According to HSE, the (001) orthorhombic perovskite YGaO$_3$ surface (thickness t = 10.5 Å) has an electron affinity χ of 2.73 eV.

According to r²SCAN, a free-standing 2D crystal of TiS$_2$I$_2$ has an IP of 6.12 eV.

According to EV93, monoclinic WIr$_3$Co$_2$ in C2/m has a magnetic moment of 0.52 Bohr magnetons per atom.

At the PET-OMAD-S (machine-learned potential) level, tetragonal YAuCuSi$_2$ in I$\bar{4}$m2 shows a modulus of rigidity (Hill average) of 57.97 GPa, a polycrystalline Young's modulus (Hill) of 150.0 GPa, a c$_{11}$ of 193.5 GPa, a c$_{12}$ of 59.20 GPa, a c$_{13}$ of 95.16 GPa and a c$_{33}$ of 213.5 GPa.

According to LAK, a palladium substitutional on tin in tetragonal tin(IV) sulfide in I4$_1$/amd (site fraction 1/8) (remark: doubtful: it includes the strain energy of another functional's geometry) has a ΔE$_{sub}$ of 0.82 eV.

At the r²SCAN level, the (100) orthorhombic WRuO$_4$ surface in Cmmm (thickness t = 10.2 Å) shows an electron work function of 5.73 eV.

At the r²SCAN level, monoclinic Nb$_2$MoAl$_{12}$ in Cm shows a ΔE$_f$ of -0.22 eV per atom.

At the HISS level, the (010) monoclinic Pt$_3$Pd$_2$Ga surface in C2/m (thickness t = 4.2 Å) shows an electron work function of 5.10 eV.

At the GGA-PBEsol level, the (100) monoclinic MnFeSi$_2$ surface in P2$_1$ (thickness t = 13.3 Å) shows a theoretical E$_g$ of 0.00 eV.

According to EAM (force field), tetragonal WPd$_3$Cu$_2$ in P4/mmm (remark: doubtful: it relaxed to a cell whose proportions differ from the given one's by over 8%) has a bulk modulus of 156 GPa.

At the r2SCAN+SOC level, tetragonal SrLaIr$_4$Ge$_4$ in P4/mmm shows a near-Fermi-level density of states (DOS, window half-width ≈ 0.4 eV) of 0.356 states/eV per atom.

According to GGA-PBEsol, the (11-20) surface of Ti4AuInC2 in P-6m2 (4.6 Å film) has a near-Fermi-level density of states (DOS, window half-width ≈ 0.2 eV) of 0.862 states/eV per atom.